First-principles data

[GGA-PBEsol] CuAuZnSiSe4 [I-4] (remark: doubtful: the gap is so narrow that the bands may be inverted): hole mass (harmonic mean over directions) = 0.092 m_e
[vdW-DF-cx] LaO₈Y₃ [Cm]: hole mass (harmonic mean over directions) = 1.540 m_e
[GGA-PBEsol] As₃Be₂PSi₂ [C2]: hole mass (harmonic mean over directions) = 0.256 m_e, shear modulus (Hill average) = 61.41 GPa, Young's modulus (Hill average) = 148.8 GPa, Poisson's ratio (Hill average) = 0.212, longitudinal speed of sound in a polycrystal = 6.668 km/s
[GGA-PBEsol] ScTaO₄ (scandium tantalate) [I4₁md]: hole mass (harmonic mean over directions) = 2.204 m_e, shear modulus (Hill average) = 94.72 GPa, Young's modulus (Hill average) = 246.7 GPa, elastic constant C11 = 433.2 GPa, elastic constant C12 = 22.47 GPa
[GGA-PBEsol] AgLiO₄S [I-4] (remark: doubtful): hole mass (harmonic mean over directions) = 8.235 m_e
[OFR2] BaF₆Ge₂ [Immm]: hole mass (harmonic mean over directions) = 2.062 m_e
[r²SCAN] AlBP₂ [P-4m2]: hole mass (harmonic mean over directions) = 0.320 m_e
[LMBJ] BaSrAuP [F-43m]: hole mass (harmonic mean over directions) = 0.300 m_e